Calculated properties

tetragonal TiScSi(001) surface [P4/nmm, no. 129], 21.5 Å slab
functional: WC
E_vac − E_F: 3.2 eV

WTaS2Se2, two-dimensional crystal
functional: LDA
remark: doubtful
E_vac − E_F: 5.9 eV

tetragonal InPtRh2(100) surface [I4/mmm, no. 139], 8.0 Å slab
functional: MS-B86bl
E_vac − E_F: 4.8 eV

orthorhombic CuIrZr(100) surface [Cmcm, no. 63], 4.2 Å slab
functional: HSE03
E_vac − E_F: 4.6 eV